DFT results

r²SCAN+rVV10 run on Cs2TiTe2Se in No. 2 finished: hole mass 11° off [11−1] = 1.8 m_0, hole mass 12° off [011] = 3.4 m_0, hole effective mass at 27 degrees from the direction perpendicular to the bc plane = 4.8 m_0
r²SCAN+rVV10 run on Cs3ErSc2Te6 in C2/m finished: a-axis hole effective mass = 0.34 m_0, hole effective mass along b = 0.34 m_0, effective mass of holes along c* = 3.0 m_0